Computed values

At the transition-state theory on r2SCAN+rVV10 level, the reaction Hf(NMe2)4 → Hf(NMe2)3* + NMe2* (Hf(NMe2)4 = tetrakis(dimethylamido)hafnium) at a full inhibitor layer of ethanol (bound by EtOH → C2H5O* + ½ H2; 6.7 per nm²) on bare tungsten(110) (1.48 nm² cell, gas at 10 Pa) (remark: not checked against measurements; a higher saddle may lie on the way; the inhibitors move aside, over an unknown barrier; with estimated vibrations) shows a log10 of the prefactor of the reaction from the adsorbed state in s⁻¹ (250 °C) of 8.2 and a log10 of the rate constant of the reaction from the adsorbed state in s⁻¹ (250 °C) of -28.3.
At the transition-state theory on r2SCAN+rVV10 level, the reaction O-[C4H12NSi]* + Hf(NO3)4 → O-Hf(NO3)3* + [C4H12NSi]NO3 at a full inhibitor layer of bis(dimethylamino)dimethylsilane (bound by SiMe2(NMe2)2 + H* → SiC4H12N* + C2H7N; 2.1 per nm²) on amorphous SiO2 with 4.1 OH per nm² (1.45 nm² cell, gas at 10 Pa) (remark: not checked against measurements; one patch of a glass that a learned potential made; the slab has a lower form; with estimated vibrations) shows a log10 of the prefactor of the reaction from the adsorbed state in s⁻¹ (250 °C) of 11.5 and a log10 of the rate constant of the reaction from the adsorbed state in s⁻¹ (250 °C) of -10.2.